Computed values

## FeI2 [Pnnm]
r2SCAN+U results
density ρ: 5.31 g/cm³
formation energy ΔE_cp relative to the most competing phases: 69 meV atom⁻¹
measured: FeI2 (hexagonal, P-3m1): density 5315 kg/m³ (298 K)

## cubic ordered Sr0.5Ca1.5Pb [No. 224]
r²SCAN results
density ρ: 4.49 g/cm³
formation energy ΔE_cp relative to the most competing phases: 59 meV atom⁻¹
cohesive energy per atom: 2.96 eV per atom

## rhombohedral Pt2CdMgO6 [No. 146]
r²SCAN results
calculated energy gap: 2.06 eV

## KB2H7 [P21212]
GGA-PBE results
density ρ: 0.97 g/cm³
formation energy ΔE_cp relative to the most competing phases: 43 meV atom⁻¹
cohesive energy per atom: 3.17 eV per atom

## monoclinic Cs3GeF5 [No. 6]
r²SCAN results
net spin moment: 0.00 μ_B/atom

## monoclinic TaMnO3F [No. 9]
r2SCAN+U results
calculated E_g (direct): 2.82 eV

## trigonal Zn2SrGe2 [No. 164]
r²SCAN results
bulk modulus B: 53 GPa

## orthorhombic LuCa3GeSi5 [No. 38]
r²SCAN results
density ρ: 4.02 g/cm³
formation energy ΔE_cp relative to the most competing phases: 59 meV atom⁻¹
cohesive energy per atom: 4.30 eV per atom
total DOS at the Fermi energy: 0.34 per eV per atom

## Ba2FeO4 [P21/c]
r²SCAN results
net spin moment: 0.00 μ_B/atom

## KBrF [I4/mmm]
HSE results
calculated E_g (direct): 3.37 eV

## antiperovskite Fe4N
r²SCAN results
max. atomic moment: 3.12 μ_B
magnetisation μ_0M: 2.33 T
magnitude of the spin polarization at the Fermi level: 60 %
energy gain of the FM state over the most stable alternative spin configuration: 113 meV per magnetic atom
measured: ordered moment 3 μB (perovskite type, for Fe, Fe(e) site), saturation magnetisation 1.75 T (293 K)

## rhombohedral LaCs3Br6 [No. 146]
r2SCAN0 results
calculated energy gap: 6.70 eV

## tetragonal RhMnAs [No. 129]
r²SCAN results
net spin moment: 1.19 μ_B/atom

## cubic NaBH4 [No. 216]
GGA-PBE results
volume: 10.6 Å^3/atom

## orthorhombic FeLi2Te2 [No. 72]
r2SCAN+rVV10 results
formation energy ΔE_cp relative to the most competing phases: 53 meV atom⁻¹

## trigonal Os2ReB [No. 156], no spin
r²SCAN results
E_form: -0.15 eV per atom

## orthorhombic Pb3Ni [No. 64]
r²SCAN results
volume: 24.5 Å^3/atom

## hR24-WB3
GGA-PBE results
density ρ: 10.49 g/cm³
formation energy ΔE_cp relative to the most competing phases: 100 meV atom⁻¹
cohesive energy per atom: 6.99 eV per atom
total DOS at the Fermi energy: 0.26 per eV per atom

## Cu3BeI5 [P1]
r2SCAN+rVV10 results
E_form: -0.32 eV per atom

## orthorhombic Sn2La3Si [No. 62]
a learned potential, which relaxed it where DFT didn't results
MLIP equilibrium volume V_0: 29.43 Å^3/atom
E_form (relaxed and evaluated with an ML potential): -0.784 eV per atom
energy relative to competing phases after MLIP-only relaxation: 102 meV atom⁻¹

## SmZn4As4 [P-3m1]
r²SCAN results
E_form: -0.56 eV per atom

## orthorhombic CuGd2KS4 [No. 63]
r2SCAN+rVV10 results
E_form: -1.91 eV per atom

## orthorhombic Ta2YB2 [No. 65]
r²SCAN results
E_form: -0.40 eV per atom

## K2ZnNi3Se4 [C2]
r2SCAN+rVV10 results
E_form: -0.69 eV per atom